compound, space group, theory, result, experimental value
orthorhombic FeVOF6, Ima2, r2SCAN+U, calculated E_gap 2.5 eV, -
bunsenite (nickel oxide), -, r2SCAN+U+rVV10, D_calc 6.84 g/cm^3, density = 6.67 g/cm³ (bunsenite)